RPBE//r2SCAN+rVV10 run on α-cristobalite SiO2(101) slab with 4.9 single Si–OH groups per square nanometer of surface, reaction Ta-O-H* + SiH(NMe2)3 → Ta-O-SiH(NMe2)2* + HNMe2 (next cycle's ligand exchange; following O-H* + TaCl5 → O-TaCl4* + HCl and then O-TaCl4* + H2O → O-TaCl3(OH)* + HCl and then O-TaCl3(OH)* + H2O → O-TaCl2(OH)2* + HCl and then O-TaCl2(OH)2* + H2O → O-TaCl(OH)3* + HCl and then O-TaCl(OH)3* + H2O → O-Ta(OH)4* + HCl; the grafted Ta is bonded to one O and one OH of the surface), in-plane supercell area of 1.63 nm² (remark: not checked against measurements) finished: adsorption energy before reaction (negative if bound) = 0.16 eV, reaction energy (from the separated reactants to the separated products) = -0.66 eV, reaction energy (from the separated reactants to the separated products, at the best site found) = -0.51 eV, reaction energy (from the separated reactants to the adsorbed products, before desorption) = -0.34 eV, desorption energy of the gaseous product = -0.32 eV